silicon(IV) selenide in P3121, -1% isotropic strain within the (0001) plane
functional: RPBE
energy relative to the unstrained cell: 0.473 meV/atom
mean in-plane stress, positive in tension: -0.447 GPa

CaSrNF in R3m, +0.5% isotropic strain within the (0001) plane
functional: r2SCAN meta-GGA
volume: 17.2 Å³/atom

Ga3PAs2 in P63mc, +1.6% (10-10) biaxial strain, out-of-plane dimension fixed
functional: HSE06@PBE
calculated band gap: 1.29 eV

ScHfIr4 in F-43m, keeping the ScHfCo4 lattice
functional: DFT (PBE)
calculated band gap: 0.00 eV